With optB88-vdW, we obtain for a neutral vacant Hg site (Va_Hg) (site 3 of 3) in ordered Cd₀.₁₂₅Hg₀.₇₅Zn₀.₁₂₅Se (P4̄2m, No. 111) (supercell size: 32 atoms, reference: pure elements) (remark: doubtful: it includes the strain energy of another functional's geometry) a defect formation enthalpy ΔH_f of 1.3 eV.

Calculations on Sn substituting for In (Sn_In) (next to 1 As and 5 Sb) in In₇As₃Sb₄ (C2/m, No. 12) (1 out of 21) with r2SCAN yield a density of states within about 0.4 eV of the Fermi energy of 0.482 states/eV per atom.

With r2SCAN, we obtain for Mg substituting for Ta in Ta3Sn (Pm-3n) (1 in 24) a density of states within about 0.4 eV of the Fermi energy of 0.788 states/eV per atom.

Calculations on vanadium substituting for Ti in Ti₂In₅ (P4/mbm, No. 127) (1 out of 8) with r²SCAN+rVV10 yield a density of states within about 0.4 eV of the Fermi energy of 0.595 states/eV per atom.

Calculations on the (001) NbNiGe surface (I4/mmm, No. 139) (12.9 Å thin film) with HSE06 yield an electron work function of 3.2 eV.

With HSE06, we obtain for the (100) SrPtAuAl₅ surface (Imm2, No. 44) (8.2 Å thin film) a calculated electronic band gap of 0.0 eV.

Calculations on the (101) Ta₂Ru surface (P4/mmm, No. 123) (12.1 Å thin film) with LDA (remark: doubtful: it includes the strain energy of another functional's geometry) yield a γ_surf of 3.2 J/m2.

With r2SCAN, we obtain for CoCuAl2 (Fm-3m) a density of states within about 0.4 eV of the Fermi energy of 0.514 states/eV per atom.

Calculations on the (001) surface of ZrIr2 (I41/amd) (6.2 Å film) with PBEsol yield an electron work function of 4.7 eV.

Calculations on SrCa₂Zn₂ (P4/mbm, No. 127) with r2SCAN (remark: doubtful: the k-mesh, or the interpolation on it, may be too coarse) yield an a of 8.027 Å and a lattice parameter c of 4.740 Å.

Calculations on AlCoNiAg (Pmmm, No. 47) with HSE06 (remark: doubtful: it relaxed to a cell whose proportions differ from the given one's by over 8%) yield a density of states within about 0.4 eV of the Fermi energy of 0.316 states/eV per atom, a spin polarization near the Fermi level of -4.83 % and a max. atomic spin moment m_s of 1.964 Bohr magnetons.

With LDA, we obtain for a neutral Nb-on-Ta antisite (Nb_Ta) in ordered Ta₀.₅Nb₁.₅C (Pmn2₁, No. 31) (24-atom supercell) a density of states within about 0.4 eV of the Fermi energy of 0.452 states/eV per atom.

With HSE06, we obtain for Ge₂Si₃C₃ (Pm, No. 6) a density of states within about 0.4 eV of the Fermi energy of 0.134 states/eV per atom.

With LDA, we obtain for beta-tungsten diphosphide a density of states within about 0.4 eV of the Fermi energy of 0.191 states/eV per atom.

With PET-OMat-S (machine-learned potential), we obtain for HfZr2Fe7Co2 (C2) a Voigt–Reuss–Hill shear modulus of 59.15 GPa, an aggregate Young's modulus Y (VRH) of 150.9 GPa, a highest phonon frequency at q = 0 for the cell used in the calculation of 339.4 cm^-1, a HfZr₂Co₉–HfZr₂Fe₉ mixing energy (R3̄m endmembers as reference) of -2.759 meV per atom, a Poisson's ratio (Voigt–Reuss–Hill average) of 0.275 and a speed of sound (longitudinal, polycrystalline) of 4.653 km/s.

With optB88-vdW, we obtain for Ti substituting for Hf (Ti_Hf) in YHfGe (P4/nmm, No. 129) (1 out of 8) (remark: doubtful: it includes the strain energy of another functional's geometry) a substitution energy E_sub of 0.0 eV.

Calculations on Sn substituting for In (Sn_In) (site 3 of 3) in La₃In₅ (Cmcm, No. 63) (1 out of 20) with HISS yield a density of states within about 0.4 eV of the Fermi energy of 0.518 states/eV per atom.

With PET-MAD-S 1.6+D3(BJ) (machine-learned potential), we obtain for a free-standing 2D crystal of HfSn₃S₅Se₃ (Pm, No. 6) (1 ML) a cleaving energy of 0.3 J/m2.

With r²SCAN+rVV10, we obtain for the (110) V₂CoPd surface (P4/mmm, No. 123) (5.5 Å thin film) a calculated electronic band gap of 0.0 eV.

Calculations on the (110) surface of Pt3Ni2Au (P4/mmm) (3.9 Å film) with PBEsol+SOC yield a magnetization M of 0.4 μB/atom.

With PBEsol, we obtain for the (112̄0) MnPbTeO₆ surface (P312, No. 149) (7.7 Å thin film) (remark: not the ground state) an ionization energy of 6.0 eV.

Calculations on SrPdSb (I4₁md, No. 109) with PBEsol yield a density of states within about 0.4 eV of the Fermi energy of 0.442 states/eV per atom.

With r²SCAN+D3(BJ), we obtain for a free-standing 2D crystal of ordered SnS₁.₅Te₀.₅ (Pmc2₁, No. 26) (2-layer slab) a cleaving energy of 0.3 J/m2.

With r²SCAN+D3(BJ), we obtain for Mg₂IrZn₂ (C2/c, No. 15) an atomic volume of 15 Å3/atom.